Simulation summary

Task: estimate the PBEsol result for BaY2O2 in I4/mmm.
Answer: density of states within about 0.2 eV of the Fermi energy 0.659 states/eV per atom